Sr2RhCoSi2 (P-4m2) was studied in r2SCAN meta-GGA, where its lattice constant a equals 3.984 Å, its lattice constant c equals 9.071 Å, its density equals 4.535 g/cm³, its mean distance to the nearest neighbour equals 2.617 Å, its shortest distance from Sr to its first shell of neighbours equals 3.217 Å and its longest distance from Sr to its first shell of neighbours equals 3.384 Å.
Au6 V1 Zn1 (P4/mmm, #123) was studied in PBEsol+DMFT, where its largest lasting moment of a d shell in the paramagnet equals 3.294 μB and its largest instantaneous moment of a d shell equals 3.465 μB.
Mg1 Te2 Zr1 (P6_3/mmc, #194) was studied in r²SCANh, where its calculated band gap equals 0.70 eV.
Within PET-OMat-S (machine-learned potential), Fe9 Hf2 Sc1 (R-3m, #166) (-4.5% uniaxial strain along [0001]) is found to have an energy relative to the unstrained cell of 18.52 meV/atom and a uniaxial stress, positive in tension of -9.820 GPa.
Au4 Mo1 (I4/m, #87) was studied in GGA-PBEsol, where its density of states within about 0.2 eV of the Fermi level equals 1.122 states/eV per atom.
Co8InGeAl6 (Fmmm) was studied in MACE-MPA-0 (machine-learned potential), where its formation energy equals -0.42 eV per atom.
Within GGA-PBEsol, a freestanding sheet of C12 Li1 is found to have a work function of 3.38 eV.
Within HSE06 hybrid DFT, In6 O12 W1 (R-3, #148) (+1.5% biaxial strain in the (11-20) plane) is found to have a calculated smallest direct gap of 3.657 eV, an energy relative to the unstrained cell of 4.210 meV/atom and a mean in-plane stress, positive in tension of 3.854 GPa.